Computed values

formula, symmetry, system, method, remark, result
SrRhCoAs2, I-4m2, -, DFT-HSE06, -, DOS near EF (about ±0.4 eV) 0.340 states/eV per atom
Ag4S3 (silver sulfide), I41/amd, -, r2SCAN+D3(BJ), -, DOS near EF (about ±0.4 eV) 0.376 states/eV per atom
Ti2AlAg, P4/mmm, -, DFT-PBEsol, -, DOS near EF (about ±0.4 eV) 1.125 states/eV per atom; highest phonon frequency at q = 0 for the cell used in the calculation 319.2 cm^-1; ΔH_mix relative to TiAl (P4/mmm) and TiAg (P4/mmm) -9.684 meV per atom
Rb3WS4 (rubidium tungsten sulfide), I-43m, -, DFT-r2SCAN, -, DOS near EF (about ±0.4 eV) 0.568 states/eV per atom; highest phonon frequency at q = 0 for the cell used in the calculation 429.6 cm^-1
AuSn intermetallic, I4/mmm, -, r2SCAN+SOC, -, DOS near EF (about ±0.4 eV) 0.446 states/eV per atom
BaSr3Ag4In4 intermetallic, Pm, -, DFT-HSE06, -, DOS near EF (about ±0.4 eV) 0.470 states/eV per atom
SnPb5S5Te, P3m1, -1% (11-20) biaxial strain, DFT (LDA), -, DOS near EF (about ±0.4 eV) 0.071 states/eV per atom
Hg4Bi7Sb (mercury bismuth antimonide), P3m1, -, DFT-r2SCAN, -, DOS near EF (about ±0.4 eV) 0.270 states/eV per atom; highest phonon frequency at q = 0 for the cell used in the calculation 122.6 cm^-1; ΔH_mix relative to HgSb2 (P-3m1) and HgBi2 (P-3m1) -0.024 meV per atom
ZrMoN2 (zirconium molybdenum nitride), P312, -, TPSS, -, DOS near EF (about ±0.4 eV) 0.320 states/eV per atom
HfTe2, C2/m, -, r2SCAN+D3(BJ), -, DOS near EF (about ±0.4 eV) 0.198 states/eV per atom
YTiBr6 (yttrium titanium bromide), R3, -, r2SCAN+D3(BJ), "doubtful: the run may have ended in a false, metastable or unconverged electronic or spin state", DOS near EF (about ±0.4 eV) 0.361 states/eV per atom; spin polarization P close to the Fermi level 99.97 %
Ti3InN2 (titanium indium nitride), P63/mmc, -, AM05, -, DOS near EF (about ±0.4 eV) 0.523 states/eV per atom